a free-standing (100) film of 6 cation layers cut from monoclinic (P21/c) Hf0.5Zr0.5O2, Hf and Zr in alternate planes, at -1.5% biaxial strain, bare | r2SCAN+rVV10 (remark: not checked against measurements; the k-mesh can miss a band edge) | ionization energy averaged over both surfaces 7.54 eV | electron affinity averaged over both surfaces 3.39 eV | theoretical bandgap energy (counting any surface states) 4.2 eV
wurtzite ZnO (P63mc), Mo on Zn's site, charge +4, atom: Zn with 4 O at 1.90 to 2.37 Å, 3.3 Å from the defect | PBEsol ΔSCF on r2SCAN geometries (remark: such values missed their lab check, which had only other elements) | ΔE_B(Zn 2p) relative to the perfect crystal 1.95 eV
amorphous HfO2 with 6.7×10¹⁴ OH/cm², reaction OH* + BuNH2 → C4H10N* + H2O (BuNH2 = butylamine), 1.19 nm² cell, gas at 10 Pa | transition-state theory on ωB97M-V//r2SCAN+rVV10 (remark: r2SCAN+rVV10 missed its lab check on sticking probabilities; one patch of a glass that a learned potential made) | log10(r_net / s⁻¹) per site at 150 °C, competing reactions neglected -5.6 | log10(r_net / s⁻¹) per site at 250 °C, competing reactions neglected -1.5 | log10(r_net / s⁻¹) per site at 350 °C, competing reactions neglected -0.6 | log10(r_net / s⁻¹) per site at 450 °C, competing reactions neglected -0.3
amorphous Ga2O3, O atom (neighbours Ga at 1.89 Å (which has 5 O), Ga at 2.05 Å (5 O), Ga at 2.07 Å (4 O), Ga at 2.16 Å (5 O); 3.45 Å from the defect) at an O vacancy (charge +2; the missing O was bonded to 3 Ga; nearest metals Ga at 2.4 Å, Ga at 2.5 Å, Ga at 2.6 Å, Ga at 3.5 Å and Ga at 3.5 Å) | LAK ΔSCF on r2SCAN geometries (remark: not checked against measurements; a learned potential made the glass; includes a lasting rearrangement of the glass; without the cell's charged background, about 0.2 eV higher per unit of positive charge) | O 1s BE shift vs. mean O BE of the defect-free film -0.02 eV
amorphous Ga-Zn-O with Ga:Zn = 5:1, Ga atom (neighbours O at 1.86, 1.92, 1.92, 2.04 and 2.13 Å; nearest metal Ga at 3.01 Å; 4.83 Å from the defect) at an O vacancy holding two H (charge +1; as H2; the missing O was bonded to 3 Ga; nearest metals Ga at 1.7 Å, Ga at 2.6 Å, Ga at 2.8 Å, Ga at 2.9 Å and Ga at 3.4 Å) | DFT-r2SCAN (remark: not checked against measurements; a learned potential made the glass; this method's Ga and In couplings were 30 to 70% too small in two measured radicals; the isotropic part lacks core polarization; this form is never the stable one in HSE06) | ⁶⁹Ga isotropic hyperfine coupling constant 70.2 MHz | smallest-magnitude principal value of the ⁶⁹Ga hyperfine tensor 68.1 MHz | intermediate-magnitude principal value of the ⁶⁹Ga hyperfine tensor 68.4 MHz | principal ⁶⁹Ga hyperfine coupling constant of largest magnitude 74.1 MHz
α-cristobalite SiO2(101) with 4.9 F per nm², etch step (*O)2SiF2 + ClF3(g) → (*O)SiF3 + *OClF2 (ClF3 breaking the Si-O back bond; once the site has reacted with 1 HF), 1.63 nm² cell | HSE06-D3(BJ)//r2SCAN+rVV10 with a ωB97M-V cluster correction (remark: r2SCAN+rVV10 missed its lab check on barriers; a lower path may exist) | energy barrier from the adsorbed reactants to the transition state 0.96 eV | transition state energy E_TS referenced to the free reactants 0.68 eV | overall E_a (max. rise from any state to a later state) 1.04 eV
HF attack on a SiHF2-GeH3 cluster representing SiGe with Si–Ge bond rupture in aqueous medium, 3 further explicit waters, etchant at 1 mol/L, associative path | ωB97M-V/SMD//B3LYP-D4 (remark: this method missed its lab check; the change with temperature is unreliable; ωB97M-V's barriers for Ge and SiGe are far above those from measured etch rates) | largest free energy barrier at 80 °C measured from the reactants or any preceding minimum 72.7 kJ/mol | log10 of the Eyring rate constant per bond (s⁻¹) at 80 °C and 1 M etchant 2.1
CH3C(C)CH(a) → CH3CC(a) + CH(a) at the Si-terminated Mo5Si3(110) surface | harmonic transition-state theory on rev-vdW-DF2 (remark: this method missed its lab check on barriers) | log10 of the forward rate constant in s⁻¹ at 200 °C 4.9 | log10 of the forward rate constant in s⁻¹ at 300 °C 6.3 | log10 of the forward rate constant in s⁻¹ at 400 °C 7.3 | log10 k_b (s⁻¹ per site, unit coverages) at 300 °C 4.5
(0001) surface of ruthenium with every fcc hollow occupied by one hydrogen atom, C atom (in C5H9N2, which has no bond to the surface; bonded to 3 H and N; one of 2 alike) of reacted 1,3-dimethylimidazol-2-ylidene (turned into C5H9N2 (with H from the slab, with no bond to the surface)), coverage 0.99 per nm² | RPBE ΔSCF on r2SCAN+rVV10 geometries (remark: its lab check passed, but had no case like this; other products may be lower; the hole is probably overscreened in this small cell; a charge-transfer final state, so the main line may lie higher) | C 1s core-electron binding energy (CEBE) from E_F on a scale anchored to one measured line 287.28 eV
amorphous Al2O3 with 7.2×10¹⁴ OH/cm², reaction OH* + APTES → C9H22NO3Si* + H2O (APTES = (3-aminopropyl)triethoxysilane), 1.11 nm² cell, gas at 10 Pa | transition-state theory on r2SCAN+rVV10 (remark: this method missed its lab check on sticking probabilities; a lower path may exist; crowded by its periodic images; one patch of a glass that a learned potential made; the slab has a lower form; with estimated vibrations) | log10 of the pre-exponential factor for the reaction from the adsorbed state in s⁻¹ at 250 °C 11.9 | log10[k(250 °C)/s⁻¹] for the adsorbed precursor state reacting -2.8
contact between two (001) faces of CoSi in the B20 structure with 7.8 nitrogen atoms per square nanometer in between, listed from the bottom up, close-packed rows parallel | DFT-r2SCAN (remark: an idealized interface; a lower structure may exist) | mean Bader net charge q of the N atoms in the interfacial layer -2.09 e | shortest N-Si contact 1.75 angstrom | shortest N-Co contact 1.83 angstrom
dissociative electron attachment to gas-phase SF3Cl yielding Cl⁻ and SF3 | B2GP-PLYP-D3(BJ)//ωB97X-D3(BJ) (remark: not checked against measurements) | thermodynamic threshold energy at 0 K -1.27 eV